Simulation summary

ωB97M-V/SMD//B3LYP-D4 gives HF₂⁻ attack on the phosphosilicate glass (PSG) model cluster PO(OH)₂-OPO(OH)₂ in water with rupture of the P–O bond (3 further explicit waters, etchant at 1 mol/L, associative path) (remark: this method missed its lab check; in ωB97M-V/SMD it lies below a neighboring minimum, so is no barrier from that side) a relative Gibbs energy of TS2 (hydrogen transfer, 25 °C, separated reactants as zero) of 8.2 kJ/mol. B2GP-PLYP-D3(BJ)//ωB97X-D3(BJ) predicts that the dissociative attachment of a free electron to AlHFCl (gas phase, products AlFCl⁻ and H) (remark: not checked against measurements) has a thermochemical threshold at 0 K of 1.42 eV. LDA gives a parallel bilayer of MgCl2 on H-MoTe2 midway between AbA BcA and AbA CaB stacking (sites lettered from the bottom, anions in capitals, strained to a common lattice) (remark: not checked against measurements) an E_rel (reference: AbA BcA stacking) of 13.93 meV per unit cell, an interlayer gap Δz between the interfacial atomic planes of 3.445 Å and an electrostatic potential jump from the vacuum below to the vacuum above of 158.5 mV. r2SCAN ΔSCF on r2SCAN+rVV10 geometries gives a C atom (in C8H8O2Ru; bonded to 2 H and 2 C; one of 2 alike) of the adsorbed product of the step Ru(chd)(CO)3 → Ru(chd)(CO)2* + CO (chd = 1,3-cyclohexadiene) on hydroxylated α-cristobalite SiO₂(101) (single silanols, 4.9 OH/nm²) (coverage 0.61 per nm²) (remark: its lab check passed, but had no case like this; the product may have lower forms) a C 1s binding energy (referenced to the vacuum level of the adsorbate-free surface, calibrated to one measured line) of 290.04 eV. HSE06 gives Ge_{As} in CuAu-ordered Ga₀.₅Al₀.₅As (an ordered alloy, with the pure elements as reservoirs) (remark: not checked against measurements) a formation energy (EF = Eg/2) of 1.42 eV, an energetically most favorable charge state, Fermi level halfway between VBM and CBM of -1 e, a formation energy (charge 0, Fermi level at VBM) of 2.08 eV and a formation energy (charge -1, Fermi level at VBM) of 2.34 eV. harmonic transition-state theory on rev-vdW-DF2 gives the reaction TaH3Cp2* → TaH3(Cp)* + (Cp)* on Si-terminated TaSi2(10-12) (remark: this method missed its lab check on barriers; the surface itself rearranges; it probably has a faster way to split; DFT didn't follow the whole path) a log10 kb (s⁻¹ per site, unit coverages) at 300 °C of -4.9. scalar-relativistic r2SCAN gives an isolated pair of neutral Co and Sr atoms (lowest electronic state found, head-on collision, by centre-of-mass energy) (remark: not checked against measurements) a distance of closest approach at 300 eV of 0.799 Å, a distance of closest approach at 1000 eV of 0.587 Å and a distance of closest approach at 3000 eV of 0.4075 Å. RPBE//rev-vdW-DF2 gives the surface reaction CH₂CHO* + O* ⟶ CH₂CO* + OH* on the Mo(110) slab (remark: not checked against measurements) a reaction energy relative to isolated adsorbed species, without coadsorbate interactions of 0.82 eV. HSE06 + transition-state theory with a kT/h prefactor predicts that a single oxygen vacancy near the interface between (100)-oriented orthorhombic Hf₀.₅Zr₀.₅O₂ and the amorphous Al₂O₃ beneath it (0.0 Å into the amorphous Al2O3 from interface 1, total charge 0, reaction: among the atoms of the O vacancy + H2, a step that breaks Al-H and Al-H and forms Zr-H and Hf-H) (remark: one path at one site in one model; a more direct path may be much lower; a higher saddle may be missing; more than one step, with one saddle converged; the products have a lower arrangement; not checked against measurements) has a log10 of the ZPE-corrected reverse rate constant in s⁻¹ at 125 °C of 1.4 and a log10 of the ZPE-corrected reverse rate constant in s⁻¹ at 400 °C of 6.3. r2SCAN-D4//PBE0-D3(BJ) predicts that the gas-phase reaction La(OMe)3 + H2O → La(OH)(OMe)2 + MeOH (remark: not checked against measurements; the saddle lies below the separated products; the reactants first form a complex; the barrier from the reactants' complex may be much higher) has an enthalpy of activation, ΔH‡, at T = 298 K for a single step, with separated reactants as the zero of enthalpy of -65.5 kJ/mol. rev-vdW-DF2 predicts that acac adsorbed on Sc/Si-terminated ScSi(010) (axes c < a < b) (acac: acetylacetonate) (remark: this method missed its lab check; the program warned about an electronic state) has a formation energy taking CH₄(g), H₂O(g) and H₂(g) as reference states of 2.17 eV. optB88-vdW//r2SCAN+rVV10 gives an inhibitor layer of pyridine (bound by pyridine → pyridine*) on amorphous Ta2O5 with 4.7 OH per nm² (1.27 nm² cell) (remark: r2SCAN+rVV10 missed its lab check on layers' densities and losses; one more molecule would fit; one patch of a glass that a learned potential made; the slab has a lower form) a saturation uptake per unit area, until sites run out or further molecules gain over 0.5 eV less than the first of 1.6 molecules per nm².